First-principles data

Be2(BO3)F in R-3c / DFT (r2SCAN) / 2p orbital population per B atom (occupied states) 1.1 / boron 2p band centre (filled states only, valence band top at zero) -4.01 eV / 2p orbital population per O atom (occupied states) 5.0 / oxygen 2p band centre (filled states only, valence band top at zero) -2.70 eV / 2p orbital population per F atom (occupied states) 5.6 / fluorine 2p band centre (filled states only, valence band top at zero) -3.21 eV
orthorhombic CaMgAuGa in Cmc2₁, #36 / DFT (r2SCAN) / 5d orbital population per Au atom (occupied states) 9.7 / mean energy of the filled gold 5d states measured from the Fermi level -5.26 eV / 4s orbital population per Ga atom (occupied states) 1.6 / mean energy of the filled gallium 4s states measured from the Fermi level -6.20 eV / 4p orbital population per Ga atom (occupied states) 3.2 / mean energy of the filled gallium 4p states measured from the Fermi level -2.29 eV